formula & symmetry & theory & remark & heat of formation [eV atom⁻¹] \\
\hline
Sn2HfSe6 & R-3, no. 148 & rVV10 & - & -0.56 \\
InGaAsSb & P-4m2 & HSE06 & - & -0.28 \\
LuCsSTe & R3m, no. 160 & PBEsol & - & -1.55 \\
GaAg2Ca3 & P4/mmm, no. 123 & r2SCAN & - & -0.35 \\
GaIn3BAs5 & Cm & MACE-MPA-0 (machine-learned potential) & - & -0.07 \\
CuNiMg2 & P4/mmm, no. 123 & LDA & doubtful: it includes the strain energy of another functional's geometry & -0.10 \\
Ga2ZnPt3 & P4/mmm, no. 123 & PET-OMat-S (machine-learned potential) & - & -0.52 \\
Cu3Ta & Pm-3m, no. 221 & r2SCAN & - & 0.37 \\
AlZn2Ca & R-3m, no. 166 & PET-OMAD-S (machine-learned potential) & - & -0.20 \\
BaLiSH & P4/nmm, no. 129 & r2SCAN & - & -1.34 \\
Sc3NiZn2 & P4/mmm & PBEsol & - & -0.42 \\
TiZrSe4Br4 & C2, no. 5 & r2SCAN+D3(BJ) & - & -1.27 \\
SnPbTeSe & P2_1/m, no. 11 & PBEsol & - & -0.41 \\
MgZnCaBa & F-43m, no. 216 & PET-OMat-S (machine-learned potential) & - & -0.08 \\
BeRbAs & P-6m2, no. 187 & PBEsol & - & -0.34 \\
AuPt2 & Immm, no. 71 & HSE06 & doubtful: it includes the strain energy of another functional's geometry & 0.08 \\